Computed values

formula & symmetry & system & theory & remark & result \\
\hline
gas-phase reaction NbPhCl4 → NbCl4 + Ph & - & - & PBE0-D3(BJ) & not checked against measurements & bond dissociation enthalpy, ΔH_298 200.4 kJ mol⁻¹; ΔS of reaction at T = 298 K and p = 1 bar 182 J/(mol K) \\
aqueous [InCl6]³⁻ & - & octahedral, singlet & ωB97M-V/SMD//B3LYP-D4 with no outer waters & - & highest occupied orbital eigenvalue ε$_{H}$ -9.025 eV; LUMO energy level (E$_{LUMO}$, potentially a diffuse state) 0.366 eV; solvation energy from a continuum solvent model -1455.9 kJ mol⁻¹; electric dipole moment with respect to the center of mass 0.01 D \\
Si(100)-(2×1), with one H on each dimer atom & - & tricarbonyl(cycloheptatriene)molybdenum adsorbed, 1.18 nm² cell & r2SCAN+rVV10 & not checked against measurements & molecular E$_{ads}$, negative for exothermic adsorption -0.55 eV \\
zinc-blende GaAs & - & $\mathrm{Cu_{i}}$, atoms exchanged with reservoirs of the pure elements & HSE06 & a lower state may be missing; not checked against measurements & formation energy with the Fermi level at midgap 1.46 eV; defect charge state q (E$_{F}$ at midgap) 1 e; energy of formation for net charge +1 with the electron chemical potential at the VBM 0.78 eV \\
amorphous Ga2O3 & - & O atom (bonded to 3 Ga at 1.82 to 2.20 Å), defect-free, quenched sample 4 & r2SCAN with semicore states & such values missed their lab check; a learned potential made the glass & ¹⁷O NMR quadrupolar coupling parameter C_Q 5.67 MHz \\
amorphous Si3N4 with 4.3 NH2 and 4.3 NH per nm² & - & reaction N-H* + Hf(NMe2)4 → N-Hf(NMe2)3* + HNMe2 (Hf(NMe2)4 = tetrakis(dimethylamido)hafnium) at a full inhibitor layer of butanoic acid (bound by nPrCOOH + NH2* → C4H7O2* + NH3; 4.3 per nm²), 1.16 nm² cell, gas at 10 Pa & transition-state theory on r2SCAN+rVV10 & not checked against measurements; from a constrained structure, not a true saddle; its edge-sharing tetrahedra may be unusually reactive; one patch of a glass that a learned potential made; the final products' energy is unknown; the slab has a lower form; with estimated vibrations & log10 of net reaction events per site per second at 150 °C, disregarding competing reactions -55.4; log10 of net reaction events per site per second at 250 °C, disregarding competing reactions -46.1; log10 of net reaction events per site per second at 350 °C, disregarding competing reactions -39.8 \\
RhAl & No. 221 & V_Rh–O complex, 4 Al and 1 Rh around O, counting Rh vacancy formation relative to pure Rh, O supplied by H$_{2}$O with loss of H$_{2}$ & r2SCAN+rVV10 on rescaled r2SCAN geometries & not checked against measurements & heat of solution without zero-point correction 2.31 eV; energy of dissolution (r2SCAN ZPVE included) 2.07 eV \\
amorphous Al2O3 with 7.2 OH per nm² & - & tetrakis(ethylmethylamido)hafnium adsorbed, 2.22 nm² cell & transition-state theory on ωB97M-V//r2SCAN+rVV10 & not checked against measurements; includes a surface proton's move; one patch of a glass that a learned potential made; the slab has a lower form & activation energy of non-dissociative desorption at 250 °C (Arrhenius) 1.59 eV; lg(k$_{des}$/s⁻¹), molecular desorption, T = 150 °C 3.4; lg(k$_{des}$/s⁻¹), molecular desorption, T = 250 °C 7.1; lg(k$_{des}$/s⁻¹), molecular desorption, T = 350 °C 9.5; lg(k$_{des}$/s⁻¹), molecular desorption, T = 450 °C 11.3 \\
RuAl & No. 221 & strained along the (100) plane normal, no lateral cell relaxation & r²SCAN & run without spin, though a magnetic state lies lower at the highest stress; past the first instability in r2SCAN & smallest Christoffel matrix eigenvalue ρv² over all directions at 18% tensile strain 45.5 GPa; smallest Christoffel matrix eigenvalue ρv² over all directions at 21% tensile strain 13.0 GPa \\
α-cristobalite SiO$_{2}$(101) slab with single (Q3) silanols at a coverage of 4.9 nm⁻² & - & N atom (in C12H31MoN4; bonded to H, C and Mo; accepting an H bond from O) of the adsorbed product of the step O-H* + Mo(NtBu)2(NMe2)2 → O-Mo(NtBu)(NHtBu)(NMe2)2*, θ = 0.61 nm⁻² & PBEsol ΔSCF on r2SCAN+rVV10 geometries & its lab check passed, but had no case like this; the product may have lower forms & N 1s XPS binding energy referred to the vacuum level of the surface before adsorption and calibrated to a single measured peak 403.11 eV \\
cubic Y$_{2}$O$_{3}$ & No. 206 & $\mathrm{Vac_{Y}}$, charge +2, spin 3/2, on the Y site with 6 O at a mean 2.28 Å, about C2 symmetry, nucleus: Y with 6 O at 2.18 to 2.62 Å, 4.75 Å from the atom with the most spin, mean of 2 alike & HSE06 & the state is in doubt; the ground state is unsure & integrated spin magnetization in the atom's Voronoi volume -0.001 electrons; d-orbital spin population in the atom's PAW sphere -0.001 electrons \\
amorphous indium zinc oxide with an atomic In:Zn ratio of 2:1 & - & O atom (of those within 4 Å) whose 1s level changes most at an O vacancy (charge +2) & LAK on r2SCAN geometries & such values missed their lab check; a learned potential made the glass; some sites include a lasting rearrangement of the glass & average absolute ¹⁷O quadrupole coupling constant C_Q for 8 sites 2.41 MHz; unsigned ¹⁷O QCC (C_Q), min. over 8 sites 1.36 MHz; unsigned ¹⁷O QCC (C_Q), max. over 8 sites 4.67 MHz; 1σ width of the distribution of oxygen-17 quadrupolar coupling (C_Q) magnitudes over 8 sites 1.06 MHz; mean magnitude of the ¹⁷O quadrupolar coupling constant C_Q over the 3 sites coordinated by 3 In and 1 Zn 1.91 MHz; size of the quadrupole coupling C_Q of ¹⁷O (mean over the 3 sites where it's bonded to 4 In) 2.21 MHz \\
SrAg$_{2}$ & No. 74 & structure optimized with r2SCAN, axes chosen so that c > b > a & HSE06 & - & Fermi velocity averaged over the Fermi surface 8.75 ×10⁵ m/s \\
low-density amorphous InGaZnO$_{4}$ (5.24 g/cm³) & - & O atom (bonded to 1 In, 2 Ga and 1 Zn; to 1 In and 2 Ga without the defect; 3.89 Å from the defect) at interstitial H (charge +1; as a hydroxyl; nearest metals Ga at 2.3 Å, Zn at 2.6 Å, Zn at 2.8 Å, Ga at 3.3 Å and In at 3.5 Å) & LAK on r2SCAN geometries & such values missed their lab check; a learned potential made the glass & ¹⁷O NMR quadrupolar coupling parameter C_Q 3.65 MHz \\
Ba-doped monoclinic Hf$_{0.5}$Zr$_{0.5}$O$_{2}$ (P21/c) with Ba on 3.12% of cation sites and charge-compensating vacancies on 1.56% of O sites & - & epitaxially strained to the (001) plane of the polar phase at -2% biaxial strain, in its own lowest-energy orientation, single Zr$_{16}$Hf$_{15}$BaO$_{63}$ SQS & r2SCAN+rVV10 & - & average Bader charge per Ba atom 1.53 e; average Bader charge per Hf atom 2.71 e; average Bader charge per Zr atom 2.67 e; average Bader charge per O atom -1.35 e \\
wurtzite CdSe & No. 186 & $\mathrm{Co_{Cd}}$ & r2SCAN+rVV10 & - & unpaired electron count at charge +1 4; unpaired electron count at charge 0 3; Co site-projected magnetic moment inside the PAW augmentation sphere, defect charge +1 2.58 Bohr magnetons; Co site-projected magnetic moment inside the PAW augmentation sphere, defect charge 0 2.44 Bohr magnetons \\
Si dangling bond (back-bonded to two Ge and one Si) near the HfO$_{2}$/SiO$_{2}$/Si$_{0.75}$Ge$_{0.25}$(001) interface with Si$_{0.75}$Ge$_{0.25}$ strained to Si & - & 0.6 Å into the Si$_{0.75}$Ge$_{0.25}$ from interface 4, lower (001) face of Si$_{0.75}$Ge$_{0.25}$ against SiO$_{2}$ & TASK & one site in one model; the same calculation in HSE06 failed its lab check on Si and SiC & thermodynamic charge-state transition energy (0/-1) from the valence band top of Si$_{0.75}$Ge$_{0.25}$ 0.43 eV \\
hydrogenated amorphous silicon carbon nitride (SiCN:H) with 21 at.% H (model composition Si$_{46}$N$_{32}$C$_{26}$H$_{28}$) & - & one NH3 molecule, at rest in the lowest-energy site of one cell, centered 2.33 Å from the nearest atom of the pristine glass, shortest contact N–H 2.18 Å & r2SCAN+rVV10 & the glass is a bond-switching model; for the intact gas, which may also react with the glass & net charge of the molecule from Bader analysis 0.02 e; longest intramolecular bond length 1.023 Å; maximum displacement d$_{max}$ of any glass atom 1.33 Å; strain energy E$_{strain}$ of the host glass 0.01 eV \\
AlH(CH$_{3}$)$_{2}$Br* -> AlH(CH$_{3}$)$_{2}$* + Br* on γ-TiAl(110) with Al termination & - & - & harmonic transition-state theory on rev-vdW-DF2 & this method missed its lab check on barriers; a bond is so stretched that an adsorbate may be little more than its pieces; the barrier may be far too high, as the path may not begin at the reactant's lowest pose; an earlier saddle may be higher & log10(k$_{1}$/s⁻¹), forward step, T = 200 °C 7.7; log10(k$_{1}$/s⁻¹), forward step, T = 300 °C 8.7; log10(k$_{1}$/s⁻¹), forward step, T = 400 °C 9.3 \\
gas-phase reaction Hf(NH2)3(NMe2) → Hf(NH2)3 + NMe2 & - & - & a collision-limit estimate on ωB97M-V//PBE0-D3(BJ) & not checked against measurements; a structure keeps a stray imaginary mode & common logarithm of an upper bound on the high-pressure-limit rate constant in s⁻¹ at 200 °C -23.6; common logarithm of an upper bound on the high-pressure-limit rate constant in s⁻¹ at 300 °C -16.1; common logarithm of an upper bound on the high-pressure-limit rate constant in s⁻¹ at 400 °C -10.9 \\
monolayer of MoS2 & - & one impact of a neutral 15 eV Ar atom, incident along the normal, on a line that passes 1.44 Å from S at the top and 1.89 Å from S at the top, slab at 0 K & r2SCAN molecular dynamics & one trajectory, not a mean & kinetic energy of the remaining atoms at the end of the simulation (187 fs) 4.57 eV; potential-energy increase ΔE$_{p}$ in the final frame, at 187 fs 4.52 eV; total energy absorbed by the damping that represents the bulk at the final time of 187 fs 0.23 eV \\
reaction GaH(AsH$_{3}$)(g) + e⁻ → Ga(AsH$_{3}$)⁺(g) + H(g) + 2e⁻ & - & - & ωB97M-V//ωB97X-D3(BJ) & not checked against measurements & thermochemical threshold E$_{th}$(0 K) 8.19 eV \\
LuB2C2 & P4/mbm & r2SCAN structure & r²SCAN & - & ρ₀λ product along a (constant mean free path approximation) 15.7 ×10⁻¹⁶ Ω m²; (ρ₀λ)_c, constant mean free path 14.3 ×10⁻¹⁶ Ω m²; ratio λ/⟨σ⟩ of mean free path to direction-averaged conductivity (constant λ) 15.2 ×10⁻¹⁶ Ω m² \\
the gas-phase reaction BHBr2 → BBr + HBr & - & - & RPBE//ωB97M-V & the same calculation in ωB97M-V missed its lab check on main-group barriers; the saddle lies below the separated products & ΔH‡(298 K), single step 291.7 kJ mol⁻¹ \\